Calculated properties

| formula | case | functional | Si-O Wiberg bond order (bond to the leaving group) | intrinsic atomic orbital charge on the central Si [e] | intrinsic atomic orbital charge on the leaving O [e] | Si-O Wiberg bond order (forming bond) |
|---|---|---|---|---|---|---|
| first transition state for cleavage of the Si–O bond in the SiO$_{2}$ cluster model Si(OSiH$_{3}$)$_{3}$-OH by H$_{2}$PO$_{4}$⁻ in aqueous solution | 3 further explicit waters, etchant at 1 mol/L, associative path; at this point: Si-O forms | ωB97M-V/SMD//B3LYP-D4 | 0.70 | 1.87 | -0.87 | 0.26 |